Computed values

## Ca$_{2}$CuZn$_{6}$ [P$\bar{3}$m1, #164]
r2SCAN meta-GGA results
unscreened free-carrier plasma energy ħω_p: 5.59 eV
minimum unscreened plasma energy over polarizations: 5.19 eV
lowest plasmon excitation energy: 11.52 eV
−ε$_{1}$/ε$_{2}$ at 633 nm: 1.7
solar absorptance of an opaque sample: 21 %
daylight transmittance of a 10 nm film: 28 %

## Ca3Ag7Ga4 [C2/m]
r2SCAN meta-GGA results
unscreened free-carrier plasma energy ħω_p: 4.27 eV
minimum unscreened plasma energy over polarizations: 3.69 eV
lowest plasmon excitation energy: 10.70 eV
−ε$_{1}$/ε$_{2}$ at 633 nm: 0.87
solar absorptance of an opaque sample: 29 %
daylight transmittance of a 10 nm film: 30 %

## Ca$_{2}$Au$_{4}$Ga$_{3}$Al [P$\bar{4}$m2, #115]
r2SCAN meta-GGA results
unscreened free-carrier plasma energy ħω_p: 5.38 eV
minimum unscreened plasma energy over polarizations: 3.32 eV
lowest plasmon excitation energy: 11.19 eV
−ε$_{1}$/ε$_{2}$ at 633 nm: 0.45
solar absorptance of an opaque sample: 29 %
daylight transmittance of a 10 nm film: 25 %

## BaCoGa3 [Pm-3m]
r2SCAN meta-GGA results
unscreened free-carrier plasma energy ħω_p: 1.96 eV
lowest plasmon excitation energy: 12.60 eV
solar absorptance of an opaque sample: 49 %
daylight transmittance of a 10 nm film: 21 %
mean imaginary part of the interband dielectric function from 800 to 2500 nm: 26

## NiIr$_{3}$Sb$_{8}$ [P2/m, #10]
r2SCAN meta-GGA results
unscreened free-carrier plasma energy ħω_p: 3.66 eV
minimum unscreened plasma energy over polarizations: 2.55 eV
lowest plasmon excitation energy: 18.31 eV
solar absorptance of an opaque sample: 51 %
daylight transmittance of a 10 nm film: 25 %
spectral extent of optical hyperbolicity: 0.00 eV

## PdTi$_{4}$S$_{8}$ [C2/m, #12]
r2SCAN meta-GGA results
unscreened free-carrier plasma energy ħω_p: 1.70 eV
minimum unscreened plasma energy over polarizations: 1.30 eV
lowest plasmon excitation energy: 21.04 eV
solar absorptance of an opaque sample: 59 %
daylight transmittance of a 10 nm film: 42 %
spectral extent of optical hyperbolicity: 0.00 eV

## Nb$_{3}$Rh$_{4}$In [Pmma, #51]
r2SCAN meta-GGA results
unscreened free-carrier plasma energy ħω_p: 3.02 eV
minimum unscreened plasma energy over polarizations: 2.65 eV
lowest plasmon excitation energy: 12.55 eV
−ε$_{1}$/ε$_{2}$ at 633 nm: 0.04
solar absorptance of an opaque sample: 37 %
daylight transmittance of a 10 nm film: 17 %

## La$_{6}$AlSe$_{5}$ [C2/m, #12]
r2SCAN+rVV10 results
unscreened free-carrier plasma energy ħω_p: 3.38 eV
minimum unscreened plasma energy over polarizations: 3.24 eV
lowest plasmon excitation energy: 11.37 eV
solar absorptance of an opaque sample: 58 %
daylight transmittance of a 10 nm film: 55 %
spectral extent of optical hyperbolicity: 0.00 eV

## Sc8CO3S3 [R-3m]
r2SCAN meta-GGA results
unscreened free-carrier plasma energy ħω_p: 2.33 eV
minimum unscreened plasma energy over polarizations: 1.96 eV
lowest plasmon excitation energy: 16.19 eV
−ε$_{1}$/ε$_{2}$ at 633 nm: 0.40
solar absorptance of an opaque sample: 47 %
daylight transmittance of a 10 nm film: 51 %

## PdRh$_{2}$Te$_{6}$ [C2/m, #12]
r2SCAN+rVV10 results
unscreened free-carrier plasma energy ħω_p: 3.13 eV
minimum unscreened plasma energy over polarizations: 2.54 eV
lowest plasmon excitation energy: 18.45 eV
solar absorptance of an opaque sample: 45 %
daylight transmittance of a 10 nm film: 18 %
spectral extent of optical hyperbolicity: 0.00 eV

## Y$_{3}$Mg$_{7}$Ir$_{4}$ [C2/m, #12]
r2SCAN meta-GGA results
unscreened free-carrier plasma energy ħω_p: 3.28 eV
minimum unscreened plasma energy over polarizations: 2.80 eV
lowest plasmon excitation energy: 13.66 eV
−ε$_{1}$/ε$_{2}$ at 633 nm: 0.22
solar absorptance of an opaque sample: 38 %
daylight transmittance of a 10 nm film: 23 %

## Dy6Ni2Sn [Immm]
r2SCAN meta-GGA results
unscreened free-carrier plasma energy ħω_p: 1.72 eV
minimum unscreened plasma energy over polarizations: 1.55 eV
lowest plasmon excitation energy: 13.21 eV
−ε$_{1}$/ε$_{2}$ at 633 nm: 0.12
solar absorptance of an opaque sample: 44 %
daylight transmittance of a 10 nm film: 28 %

## Ca2Rh5GaB2 [P4/mbm]
r2SCAN meta-GGA results
unscreened free-carrier plasma energy ħω_p: 3.66 eV
minimum unscreened plasma energy over polarizations: 3.36 eV
lowest plasmon excitation energy: 13.17 eV
solar absorptance of an opaque sample: 47 %
daylight transmittance of a 10 nm film: 31 %
spectral extent of optical hyperbolicity: 0.00 eV

## Ca3PdAu2Sn3 [P-62m]
r2SCAN meta-GGA results
unscreened free-carrier plasma energy ħω_p: 3.99 eV
minimum unscreened plasma energy over polarizations: 3.91 eV
lowest plasmon excitation energy: 12.39 eV
−ε$_{1}$/ε$_{2}$ at 633 nm: 0.37
solar absorptance of an opaque sample: 42 %
daylight transmittance of a 10 nm film: 26 %

## Nb$_{3}$V$_{3}$Sb$_{2}$ [R32, #155]
r2SCAN meta-GGA results
unscreened free-carrier plasma energy ħω_p: 1.86 eV
lowest plasmon excitation energy: 20.03 eV
−ε$_{1}$/ε$_{2}$ at 633 nm: 0.00
solar absorptance of an opaque sample: 39 %
daylight transmittance of a 10 nm film: 16 %
spectral extent of optical hyperbolicity: 0.00 eV

## ScMg$_{2}$ [I4/mmm, #139]
r2SCAN meta-GGA results
unscreened free-carrier plasma energy ħω_p: 4.84 eV
minimum unscreened plasma energy over polarizations: 4.20 eV
lowest plasmon excitation energy: 11.69 eV
−ε$_{1}$/ε$_{2}$ at 633 nm: 0.31
solar absorptance of an opaque sample: 37 %
daylight transmittance of a 10 nm film: 30 %